Calculations on orthorhombic Ti2NbSi6 in C222 with revTPSS (remark: doubtful: it includes the strain energy of another functional's geometry) yield an enthalpy of formation of -0.7 eV atom⁻¹.

With MACE-MPA-0 (machine-learned potential), we obtain for rhombohedral Ag2NiRu in R3m an enthalpy of formation of 0.3 eV atom⁻¹.

With PBEsol+SOC, we obtain for monoclinic Nb6C5 in C2/m (remark: doubtful: it includes the strain energy of another functional's geometry) an enthalpy of formation of -0.7 eV atom⁻¹.

Calculations on orthorhombic AlB3As4 in Imm2 with PBE+D3(BJ) yield an enthalpy of formation of 0.6 eV atom⁻¹.

Calculations on CdYPd in P-62m with SevenNet-0 (machine-learned potential) yield an enthalpy of formation of -0.7 eV atom⁻¹.

With PBE+U, we obtain for cubic Rh4V3CaO12 in Im-3 an enthalpy of formation of -1.8 eV atom⁻¹.

Calculations on InGaSe2 in P-6m2 with SevenNet-l3i5 (machine-learned potential) (remark: doubtful: it includes the strain energy of another functional's geometry) yield an enthalpy of formation of -0.5 eV atom⁻¹.

Calculations on hexagonal Y4As2S3 in P-6m2 with LDA yield an enthalpy of formation of -1.7 eV atom⁻¹.